Computed values

Within DFT (PBE), As2 Ga2 Hf1 Ti1(100) (space group C2) (6.7 Å thin film) (remark: doubtful: it includes the strain energy of another functional's geometry) is found to have a surface energy of 1.2 J/m2.
The (10-10) surface of Ta2NbC3 (space group P-3m1) (5.4 Å film) was studied in DFT-LDA (remark: doubtful: it includes the strain energy of another functional's geometry), where its surface energy equals 4.0 J/m2.
Within r2SCAN meta-GGA, La$_{2}$SSe$_{2}$(11$\bar{2}$0) (space group P$\bar{6}$m2) (4.6-Å-thick slab) (remark: doubtful: it includes the strain energy of another functional's geometry) is found to have a surface energy of 0.5 J/m2.
Within MACE-MPA-0 (machine-learned potential), CuZnO$_{2}$(11$\bar{2}$0) (space group P3m1) (4.8-Å-thick slab) is found to have a surface energy of 0.7 J/m2.